Computed values

We ran HSE06 on Y2TiHf3Ir6 (space group Immm, No. 71) and found that its theoretical bandgap energy is 0.00 eV.

We ran PBEsol on AgCdCO3H (space group P-6m2, No. 187) and found that its V/N is 11.9 A^3/atom.

We ran PBEsol on MnFe2PtCo2 (space group P4mm, No. 99) (remark: doubtful) and found that its V/N is 12.0 A^3/atom.

We ran MACE-MPA-0 (machine-learned potential) on Ag4Sn (space group C2/m, No. 12) (remark: doubtful) and found that its C44 is 27.50 GPa, its ν (Hill average) is 0.379, its polycrystalline P-wave velocity is 3.121 km/s, its speed of sound (shear waves, polycrystal) is 1.379 km/s and its Debye temperature from elastic wave velocities is 173.2 K.

We ran r2SCAN on Ba3Ta2CrO9 (space group P-3m1, No. 164) (+2% uniaxial deformation along [0001], cell otherwise fixed) and found that its density of electronic states g(E) within roughly 0.4 eV on either side of the Fermi level is 0.165 states/eV per atom, its maximum atom-resolved spin moment is 2.330 μ_B, its E_strained − E_unstrained is 5.078 meV atom⁻¹ and its axial stress under uniaxial loading (tensile positive) is 5.996 GPa.

We ran PBEsol on Rh2AgCu3 (space group P4/mmm, No. 123) and found that its V/N is 13.0 A^3/atom.

We ran HSE12s on CH2P4 (space group P1, No. 1) and found that its theoretical minimum direct band gap is 2.193 eV.

When V5Pd (space group P4/mmm, No. 123) (ε_biax = -0.8% in the (001) plane) is calculated with optB88-vdW, the density of electronic states g(E) within roughly 0.2 eV on either side of the Fermi level is 1.160 states/eV per atom.